Simulation summary

1. Co3Fe4Ni (space group R-3m, No. 166), neutral Ni vacancy, 32-atom cell, from the pure elements: PBEsol formation energy 1.33 eV
2. La5InTe4 (space group I4/m), neutral La vacancy (next to 1 In and 5 Te), 30-atom cell, from the pure elements: MACE-MPA-0 (machine-learned potential) formation energy 2.20 eV
3. ordered HfSe1.75Te0.25 (space group P3m1, No. 156), neutral Se vacancy (site 7 of 7), 36-atom cell, from the pure elements: rVV10 formation energy 3.57 eV
4. AuGaMg2Sr (space group I4mm, No. 107), neutral antisite Mg on the Ga sublattice, 25-atom cell, from the pure elements: SevenNet-0 (machine-learned potential) formation energy 0.89 eV
5. Co3NiSi6V2 (space group R3m, No. 160), neutral Si vacancy (site 3 of 6), 36-atom cell, from the pure elements: PET-OMat-S (machine-learned potential) formation energy 3.09 eV
6. AgAu3Pd3 (space group P6_3/m, No. 176), neutral antisite Au on the Pd sublattice, 28-atom cell, from the pure elements: PBEsol formation energy -0.11 eV
7. AuZn4Zr (space group P6/mmm, No. 191), neutral antisite Zn on the Zr sublattice, 36-atom cell, from the pure elements: r2SCAN+SOC (remark: doubtful: it includes the strain energy of another functional's geometry) formation energy 2.13 eV
8. InLa12Y3 (space group P4/mmm, No. 123), neutral antisite La on the Y sublattice (site 1 of 2), 32-atom cell, from the pure elements: PET-OMat-S (machine-learned potential) formation energy 0.01 eV